Simulation summary

When interstitial diffusion of H along the (011) twin boundary of the C54 phase of TiSi$_2$ (a shortest, c longest) is calculated with r2SCAN (remark: not checked against measurements), the segregation energy relative to the same defect in bulk TiSi$_2$ (negative = favourable) is -0.45 eV.
When diffusion of the interstitial F along the coherent interface of C54 TiSi2(001) with O-terminated α-quartz SiO2(0001) (SiO$_2$ strained -2.9% and -3.4% to fit a 1:1 ratio of surface cells at 0.1° rotation, in the setting with a shortest and c longest) is calculated with PBEsol (remark: the same calculation in r2SCAN missed its lab check; an idealized interface; some host atoms leave their sites in the lowest form), the segregation energy relative to the same defect in bulk TiSi$_2$ (negative = favourable) is -3.73 eV.
We ran r2SCAN on diffusion of the interstitial H along the coincidence interface of C54 TiSi2(001) with Ta-terminated WC-type TaN(0001) (TaN strained -1.2% and -1.8% to fit a 7:19 ratio of surface cells at 4.2° rotation, in the setting with a shortest and c longest) (remark: this method missed its lab check; an idealized interface; the host has moments that may be an artifact; not relaxed in its magnetic state) and found that its segregation energy relative to the same defect in bulk TiSi$_2$ (negative = favourable) is -0.68 eV.
We ran PBEsol on diffusion of the pair of substitutional C and a vacancy on Si sites along the coincidence interface of C54 TiSi2(001) with Si-terminated 3C-SiC(111) (SiC strained 1.6% and 1% to fit a 3:7 ratio of surface cells at 10.7° rotation, in the setting with a shortest and c longest) (remark: the same calculation in r2SCAN missed its lab check; an idealized interface) and found that its segregation energy relative to the same defect in bulk TiSi$_2$ (negative = favourable) is -2.85 eV.